Computed values

MACE-MPA-0 (machine-learned potential) predicts that cubic MnGa [P2₁3] (at 15 GPa) has a lowest zone-center optical phonon frequency (negative if imaginary) of 80.44 1/cm. r2SCAN predicts that tetragonal Ga₆PAs₅ [P4̄m2] (constrained to the Al₆PAs₅ lattice) has a mean distance to the closest neighbouring atom of 2.439 Å and an average Ga-site bond length (4 nearest neighbors) of 2.444 Å. HSE06 predicts that MnTe [Cmc21] (+2.4% uniaxial strain along [100], other dimensions held) has a magnetic moment per atom of 0.00 Bohr magnetons per atom. HSE06 gives MgCd4O5 [I4/m] (-2% biaxial strain in the (100) plane) a mean atomic volume of 12.1 Å³ per atom. PBEsol predicts that tetragonal Sn₃PbS₈ [P422] (remark: doubtful: the cell and its end members may not have kept one structure) has a PbS₂–SnS₂ mixing energy (I4/mcm endmembers as reference) of 0.995 meV per atom. HSE06 gives cubic Ti₃Ir [Fm3̄m] a v_L (polycrystal) of 5.191 km s⁻¹, a shear sound speed (polycrystalline) of 2.147 km s⁻¹ and a Debye temperature from elastic constants of 291.8 K. Experimentally, Ti3Ir (A15, Pm-3n) has a Debye temperature of 238 K. MACE-MPA-0 (machine-learned potential) gives tetragonal lithium zinc phosphate [I4̄] a compression modulus of 63 GPa. PBEsol+D3 gives rhombohedral K₄CdAs₂ [R3̄m] a heat of formation of -0.38 eV per atom. PBEsol gives rhombohedral In₂Al₅P₃As₄ [R3m] (remark: without LO-TO splitting) a maximum zone-center phonon frequency (no LO-TO splitting) of 446 1/cm. r2SCAN predicts that orthorhombic RuIr₃ [Cmmm] has a density of 20.07 g/cc, a mean distance to the closest neighbouring atom of 2.704 Å, an a-axis lattice constant of 5.414 Å, a b of 7.661 Å, a lattice constant c of 2.704 Å and a minimum distance from Ru to any other atom of 2.704 Å. BEEF-vdW predicts that tetragonal CoPd₂Al₃ [P4/mmm] has a theoretical E_gap of 0.00 eV. PBEsol gives rhombohedral LaZnPO [R3̄m] (-4.5% [112̄0] uniaxial strain) (remark: without LO-TO splitting) a maximum zone-center phonon frequency (no LO-TO splitting) of 405 1/cm. G0W0+BSE gives orthorhombic aluminum thiophosphate [I222] a binding energy of the lowest zero-momentum exciton of 1.038 eV and a refractive index n at 589 nm with electron-hole interaction of 2.120. PBEsol predicts that cubic NbFeAs [F4̄3m] has a reciprocal of the direction-averaged inverse hole effective mass of 0.897 m_0, a Voigt–Reuss–Hill shear modulus of 103.4 GPa, a Young's modulus (Voigt–Reuss–Hill average) of 266.2 GPa, a second-order elastic constant C11 of 356.4 GPa and a second-order elastic constant C12 of 135.0 GPa. PBEsol gives orthorhombic TaPdIn [Cmcm] a density of states within about 0.2 eV of the Fermi energy of 0.421 states/eV per atom, a Voigt–Reuss–Hill shear modulus of 52.07 GPa, a Young's modulus (Voigt–Reuss–Hill average) of 141.6 GPa, a free-carrier plasma energy averaged over all directions of 3.324 eV, a mean ρ_0 × λ over crystal directions of 19.99 10⁻¹⁶ Ω m² and a ν_H of 0.360. MS0 gives monoclinic Ni₅PtB₆ [Cm] a density of states within about 0.4 eV of the Fermi energy of 0.246 states/eV per atom. r²SCAN0 gives Pb2ZnO3 [Immm] a theoretical min. direct gap of 2.510 eV. OFR2 gives rhombohedral TaSi₃C₄ [R3m] a density of states within about 0.2 eV of the Fermi energy of 0.323 states/eV per atom. SCAN predicts that TiSi2-type titanium digermanide (-1% [001] uniaxial strain) has a theoretical E_gap of 0.00 eV. Experimentally, unstrained TiGe2 (Fddd) has a band gap of 0 eV (metallic, no gap). evGW0@r²SCAN predicts that monoclinic ordered Sn₀.₂₅Si₀.₅Ge₀.₂₅ [Cm] has a theoretical E_gap of 0.81 eV. HSE06 gives monoclinic CdAlSiN₃ [P2₁] (under biaxial strain of +3% in the (100) plane, other dimensions fixed) (remark: without LO-TO splitting) a maximum zone-center phonon frequency (no LO-TO splitting) of 857 1/cm. PBEsol+D3(BJ) gives monoclinic SOI₂ [P2₁/m] a theoretical E_gap of 1.03 eV. PBEsol gives tetragonal Cs₂Sr₂PBi [P4mm] (-1.5% (100) biaxial strain) a lowest zone-center optical phonon frequency (negative if imaginary) of 23.98 1/cm. PET-OMAD-S (machine-learned potential) gives orthorhombic ordered Ta₀.₅Nb₁.₅Au₃ [Amm2] a compression modulus of 177 GPa.